compound, space group, functional, result
C13H15CdI2N5, P-1, r2SCAN+rVV10, calculated smallest direct gap including spin–orbit coupling (SOC) 2.60 eV
CrCdCs2Br6, No. 139, r2SCAN+U+rVV10, magnetic polarization J 0.15 T
La3C2Br3, No. 20, HSE, calculated electronic band gap 0.00 eV
Cs2SnTe4, Pnma, r2SCAN+rVV10, "m*h,∥c 0.56 m_0; mh* along a 3.2 m_0; hole effective mass along the b axis 4.6 m_0"